formula	space group	theory	formation energy [eV/atom]
Cs2HfI6	Fm-3m	r2SCAN	-1.6